DFT results

a stack of Al2O3 on In-terminated InAs(001) (interface 2, the lower cation-terminated (001) face of InAs against Al2O3) was studied in DFT-HSE06 (remark: one small model of the interface; this method missed its lab check), where its valence band offset (VBM of InAs less that of amorphous Al2O3) equals 1.83 eV and its conduction band offset (CBM of amorphous Al2O3 less that of InAs) equals 3.36 eV.

Within HSE06 on r²SCAN geometries, a Ga atom (bonded to 5 O; 3.75 Å from the defect) at an O vacancy (charge +2; the missing O was bonded to 1 In and 3 Ga; nearest metals In at 2.0 Å, Ga at 2.2 Å, Ga at 2.4 Å, Ga at 2.8 Å and Ga at 3.3 Å) in a-InGaO (In:Ga = 1:5) (remark: such values missed their lab check; a learned potential made the glass; includes a lasting rearrangement of the glass) is found to have a quadrupole coupling C_Q of ⁷¹Ga of -22.4 MHz.

Within harmonic transition-state theory on optB88-vdW//rev-vdW-DF2, the reaction HCO* → CH* + O* on Rh(111) precovered with 4.0 CHC per nm² (1.01 nm² cell) (remark: the same calculation in rev-vdW-DF2 missed its lab check on clean surfaces' barriers; the surface itself rearranges; counts from the reactant's rearranged layer) is found to have a log10 of the backward rate constant in s⁻¹ (300 °C, per site at unit coverages) of -3.4.

Within PBEsol on rescaled r²SCAN geometries, N bound to the Ir vacancy in IrAl (space group Pm-3m, no. 221) (4 Al and 1 Ir around N, counting Ir vacancy formation relative to pure Ir, N supplied by NH3 with loss of H2) (remark: not checked against measurements; the real crystal is probably full of vacancies, unlike this ideal one) is found to have a solution energy (without zero-point energy) of 2.53 eV and a solution energy (with zero-point energy from r2SCAN) of 2.12 eV.

YMgZn (space group P-62m, no. 189) (DFT-r2SCAN optimised crystal structure) was studied in HSE06 + Boltzmann transport with a constant relaxation time (remark: the same calculation in r2SCAN missed its lab check on Hall coefficients for a constant mean free path; so anisotropic that a polycrystal's value can lie far from the mean), where its ordinary weak-field Hall coefficient at 295 K (negative if electron-like) (field along a) equals 1.71 ×10⁻¹⁰ m³/C, its ordinary weak-field Hall coefficient at 295 K (negative if electron-like) (field along c) equals 13.8 ×10⁻¹⁰ m³/C and its ordinary weak-field Hall coefficient at 295 K (negative if electron-like) (averaged over directions) equals 5.72 ×10⁻¹⁰ m³/C.

Within ωB97M-V//r²SCAN+rVV10, HfCp2Me2 adsorbed on amorphous Si2N2O with 1.7 NH2, 3.4 OH and 3.4 NH per nm² (associative (non-dissociative) adsorption at 0.85 nm⁻²) (remark: not checked against measurements; one small patch, and a learned potential made the glass; the surface is metastable, as it has a lower form) is found to have an adsorption energy (negative if bound) of -1.00 eV.

Within DFT-r2SCAN, a V_O filled by one H in amorphous In-Ga-O, In:Ga = 1:2 (defect charge 0, H lying 2.64 Å from the closest O and bound to In at 1.84 and 2.05 Å and to Ga at 2.19 Å) (remark: a learned potential made the glass) is found to have a Bader charge of H of -0.46 e.

A surface Ru atom (bonded to 9 Ru, and to I of the adsorbate; level with the adsorbate-free surface's top heavy atom; one of 11 alike) beside reacted SiI4 (split into Si (on Ru) and 4 × I (on Ru)) on pristine Ru(0001) (areal coverage of 0.99 per square nanometer) was studied in r²SCAN on r²SCAN+rVV10 geometries (remark: other products may be lower), where its Bader charge of Ru (ground state) equals 0.02 e, its Bader charge of Ru (with the core hole, counting its charge) equals -0.26 e and its range of the initial-state Ru 3d5/2 shifts over the like atoms (highest less lowest) equals 0.11 eV.

La3TiBi5 (space group P6_3/mcm, no. 193) (DFT-r2SCAN optimised crystal structure) was studied in DFT-HSE06 (remark: without dispersion, so weakly bound layers or chains may lie too far apart), where its product ρλ of resistivity and mean free path (constant mean free path, along a) equals 57.5 ×10⁻¹⁶ Ω m², its product ρλ of resistivity and mean free path (constant mean free path, along c) equals 19.7 ×10⁻¹⁶ Ω m² and its product ρλ of resistivity and mean free path (constant mean free path, from the conductivity's mean over directions) equals 35.1 ×10⁻¹⁶ Ω m².

Within ωB97M-V//ωB97X-D3(BJ), gas-phase cleavage of the parent ion NOI⁺ into the fragment ion NO⁺ and atomic I (remark: not checked against measurements) is found to have a dissociation energy at 0 K of 0.77 eV.

A Zn atom (bonded to 4 O; 2.88 Å from the defect) at an O vacancy holding one H (charge +1; as H on metal; the missing O was bonded to 2 In, 1 Ga and 1 Zn; nearest metals Ga at 1.6 Å, Zn at 2.0 Å, In at 2.2 Å, In at 2.6 Å and Zn at 3.3 Å) in a-InGaZnO4 obtained at a quenching rate of 3 K ps⁻¹ was studied in HSE06 on r²SCAN geometries (remark: such values missed their lab check; a learned potential made the glass), where its quadrupole coupling C_Q of ⁶⁷Zn equals 17.0 MHz.

breakup of surface-bound Si2 into 2 adsorbed Si on Al3Ti(110) terminated by Al was studied in r²SCAN+rVV10//rev-vdW-DF2 (remark: not checked against measurements), where its reaction energy (each species adsorbed separately) equals -0.22 eV.

the aqueous cleavage of the Si-O bond of Si(CH3)(OH)2-OSiH3 (a cluster model of a low-k organosilicate) by H3PO4 with H3O⁺ (3 further explicit waters, etchant at 1 mol/L, its parts already together, associative path) was studied in r²SCAN-D4/SMD//B3LYP-D4 (remark: this method missed its lab check), where its Gibbs energy barrier at 25 °C (largest rise from the reactants or any minimum reached first) equals 66.7 kJ/mol and its log10 of the Eyring rate per bond in s⁻¹ (25 °C, 1 mol/L of preassociated etchant) equals 1.1.

Within LC-ωPBE-D3(BJ)/SMD//B3LYP-D4, the tin silicate model compound Si(OH)3-OSn(OH)3 undergoing H3PO4-facilitated Si–O hydrolysis in water (1 M etchant, 3 more waters treated explicitly, associative channel, distinct from the lowest-lying path found) (remark: this method missed its lab check; the metal has fewer neighbors than in many solids, so may react far more easily than its film; the metal may hold too few waters; forms with a further bridge, which can be much lower, were left out) is found to have a Gibbs energy barrier at 25 °C (largest rise from the reactants or any minimum reached first) of 55.9 kJ/mol.

RuO4 adsorbed on bare monoclinic HfO2(-111) (coverage 0.76 per nm², intact) was studied in RPBE-D3//r²SCAN+rVV10 (remark: not checked against measurements; the gap nearly closes, so it's sensitive to the cell and method), where its adsorption energy (negative if bound) equals -0.59 eV.

the reaction MoOF4* → MoF4* + O* on Mo(110) precovered with 8.0 O per nm² (1.12 nm² cell) was studied in r²SCAN+rVV10//rev-vdW-DF2 (remark: this method puts whole depositions too far uphill; the layer rearranges into a higher form than its reference, and a lower one may exist), where its reaction energy (each species adsorbed separately) equals -0.72 eV.